Crystal & Theory & Remark & Result \\
\hline
tantalum adatom on copper (110) & transition-state theory on PBEsol with r2SCAN+rVV10's prefactor & the same calculation in r2SCAN+rVV10 missed its lab check on barriers; the adatom is metastable, as it's lower once it enters or rearranges the surface; the prefactor is assumed, and may be tenfold off; only a scale, as the barrier is under 3 kT & rate constant k$_{hop}$(25 °C) per path, easiest direction 2.7e+11 s⁻¹; rate constant k$_{hop}$(100 °C) per path, easiest direction 4.5e+11 s⁻¹; rate constant k$_{hop}$(250 °C) per path, easiest direction 8e+11 s⁻¹; rate constant k$_{hop}$(400 °C) per path, easiest direction 1.1e+12 s⁻¹ \\
single Co adatom on a single pseudomorphic layer of Pt on Ru(0001) & transition-state theory on RPBE with r2SCAN+rVV10's prefactor & not checked against measurements; the added element's arrangement is assumed; only a scale, as the barrier is under 3 kT & rate constant k$_{hop}$(100 °C) per path, easiest direction 1.4e+11 s⁻¹; rate constant k$_{hop}$(250 °C) per path, easiest direction 3e+11 s⁻¹; rate constant k$_{hop}$(400 °C) per path, easiest direction 4.7e+11 s⁻¹ \\